First-principles data

crystal & symmetry & measured & theory & result \\
\hline
Sr2Pt2Ge & Fdd2 & - & r²SCAN & orbital-resolved DOS at EF for Sr 4d (eV⁻¹ per Sr atom) 0.30; orbital-resolved DOS at EF for Pt 5d (eV⁻¹ per Pt atom) 0.15; orbital-resolved DOS at EF for Ge 4s (eV⁻¹ per Ge atom) 0.045; orbital-resolved DOS at EF for Ge 4p (eV⁻¹ per Ge atom) 0.33 \\
ZnIn2Te4 & I-42m & - & r2SCAN + spin-orbit coupling & valence-band spin splitting Δv 0.00 meV; α (VB spin splitting) 0.14 eV Å; conduction-band spin splitting 0.00 meV; coefficient α of the linear-in-k spin splitting in the conduction band 0.22 eV Å \\
Ba2MgSeO6 & Fm-3m & - & r²SCAN & shear modulus of elasticity 80.3 GPa; tensile modulus 200 GPa; Poisson coefficient 0.24; ρ_calc 6.22 g cm⁻³; B 131 GPa; A^U 0.79 \\
Hf5GaSb3 & P63/mcm & - & r²SCAN & electron occupation of the 5s subshell per antimony atom 1.4; barycentre of the filled part of the Sb 5s band referenced to the Fermi energy -10.80 eV; electron occupation of the 5p subshell per antimony atom 3.4; barycentre of the filled part of the Sb 5p band referenced to the Fermi energy -4.29 eV \\
Eu2AmMoO6 & P-1 & - & r2SCAN+U & nearest-neighbour bond length d(Mo–O) 2.03 Å; nearest-neighbour bond length d(Am–O) 2.22 Å; nearest-neighbour bond length d(Eu–O) 2.41 Å \\
Ba2Ce(CO3)3F & P21/m & Ba2Ce(CO3)3F (phase not stated): refractive index = 1.584 (at 589 nm, least principal value) & r2SCAN+U shifted to the HSE06 gap & static index of refraction (electronic only) 1.65; high-frequency dielectric constant 2.73; index of refraction n for 589 nm light 1.66; Δn(λ → ∞) 0.132; birefringence Δn at 589 nm 0.136; Abbe no. 80 \\
Zr2Co5GaB2 & P4/mbm & - & r²SCAN & electron occupation of the 4p subshell per gallium atom 2.6; barycentre of the filled part of the Ga 4p band referenced to the Fermi energy -3.57 eV; electron occupation of the 2p subshell per boron atom 2.7; barycentre of the filled part of the B 2p band referenced to the Fermi energy -4.22 eV \\
Rb2TlZn2F7 & I4/mmm & - & r²SCAN & me* in the ab plane 0.59 m_e; effective mass of electrons along the crystallographic c axis 0.63 m_e \\